formula	system	functional	remark	result
Zr(NEtMe)4 adsorbed on amorphous Al2O3 with 7.2 OH per nm²	coverage 0.45 per nm², intact	r2SCAN+rVV10	one small patch, and a learned potential made the glass; the surface is metastable, as it has a lower form; at best metastable, as a reacted form is lower in r2SCAN+rVV10; a bond of the surface opens	Bader charge on the adsorbate (net, positive for electron loss) 0.05 e; shift in the local vacuum level above the surface upon adsorption -0.52 eV
cyclo[C(CC)CCCCHCH] adsorbed on Ru(10-11)	-	rev-vdW-DF2	-	Bader charge on the adsorbate (net) -1.49 e; work function change upon adsorption at one adsorbate per 0.93 nm² -0.36 eV; maximum harmonic vibrational wavenumber of the adsorbate 3091 cm^-1
HCO adsorbed on the (10-12) facet of TaSi<sub>2</sub> with Si as the terminating layer	-	rev-vdW-DF2	-	Bader charge on the adsorbate (net) -1.85 e; work function change upon adsorption at one adsorbate per 1.53 nm² -0.08 eV; maximum harmonic vibrational wavenumber of the adsorbate 2995 cm^-1
RuO adsorbed on Al-terminated RuAl(100)	-	rev-vdW-DF2	-	Bader charge on the adsorbate (net) -2.54 e; work function change upon adsorption at one adsorbate per 1.07 nm² 0.49 eV; maximum harmonic vibrational wavenumber of the adsorbate 503 cm^-1
SiH2I2 adsorbed on Si-terminated PtSi(011) (axes b < a < c) precovered with 3.8 CH2CHCH2 per nm²	1.58 nm² cell	rev-vdW-DF2	-	Bader charge on the adsorbate (net) 0.02 e; adsorbate-induced work function change -0.04 eV; maximum harmonic vibrational wavenumber of the adsorbate 2183 cm^-1
CCHCHCHC* on Al/Co-terminated CoAl(110)	-	rev-vdW-DF2	-	Bader charge on the adsorbate (net) -1.63 e; work function change upon adsorption at one adsorbate per 0.91 nm² -0.55 eV; maximum harmonic vibrational wavenumber of the adsorbate 3068 cm^-1
NH<sub>3</sub>(ad) on an Ir(111) slab preloaded with 1.2 C5H4Et groups per nm²	1.61 nm² cell	rev-vdW-DF2	-	Bader charge on the adsorbate (net) 0.19 e; adsorbate-induced work function change -0.40 eV; maximum harmonic vibrational wavenumber of the adsorbate 3426 cm^-1
HCl on the Si(100)-(2×1):F surface, one F on every dimer atom	coverage 0.85 per nm², intact	r2SCAN+rVV10	-	Bader charge on the adsorbate (net, positive for electron loss) 0.03 e; shift in the local vacuum level above the surface upon adsorption -0.10 eV
CHC adsorbed on Si-terminated ZrSi2(021) (axes c < a < b)	-	rev-vdW-DF2	-	Bader charge on the adsorbate (net) -2.16 e; work function change upon adsorption at one adsorbate per 0.92 nm² -0.24 eV; maximum harmonic vibrational wavenumber of the adsorbate 2986 cm^-1
AsH<sub>3</sub> on the siloxane-terminated α-quartz SiO<sub>2</sub>(0001) surface	coverage 0.70 per nm², intact	r2SCAN+rVV10	-	Bader charge on the adsorbate (net, positive for electron loss) 0.01 e; shift in the local vacuum level above the surface upon adsorption 0.02 eV
Al(C<sub>2</sub>H<sub>5</sub>)<sub>3</sub>F adsorbed on the (110) facet of Al<sub>3</sub>Ta with Al as the terminating layer	-	rev-vdW-DF2	-	Bader charge on the adsorbate (net) -0.98 e; work function change upon adsorption at one adsorbate per 1.4 nm² 0.38 eV; maximum harmonic vibrational wavenumber of the adsorbate 3001 cm^-1
c-CH(Si)CHCHCHCH adsorbed on the Si-terminated h-MoSi<sub>2</sub>(10-11) surface	-	rev-vdW-DF2	-	Bader charge on the adsorbate (net) -1.02 e; work function change upon adsorption at one adsorbate per 1.07 nm² -0.64 eV; maximum harmonic vibrational wavenumber of the adsorbate 3111 cm^-1
H<sub>2</sub>O on clean Mo(110)	coverage 0.89 per nm², intact	r2SCAN+rVV10	at best metastable, as a reacted form is lower in r2SCAN+rVV10	Bader charge on the adsorbate (net, positive for electron loss) -0.01 e; work function shift upon adsorption -0.51 eV
adsorbed HfF<sub>4</sub> on the O-terminated TiN(111) surface, where O fully occupies the next N layer and every third O carries one H	coverage 1.08 per nm², intact	r2SCAN+rVV10	an idealized termination	Bader charge on the adsorbate (net, positive for electron loss) -0.05 e; work function shift upon adsorption 1.67 eV
2,3-dimethyl-1,3-butadiene adsorbed on bare Cu(111)	coverage 1.14 per nm², intact	r2SCAN+rVV10	-	Bader charge on the adsorbate (net, positive for electron loss) -0.33 e; work function shift upon adsorption -1.22 eV
SiMe3(NMe2) adsorbed on bare GaN(10-10)	coverage 1.01 per nm², intact	r2SCAN+rVV10	at best metastable, as a reacted form is lower in r2SCAN+rVV10	Bader charge on the adsorbate (net, positive for electron loss) 0.08 e; shift in the local vacuum level above the surface upon adsorption -1.11 eV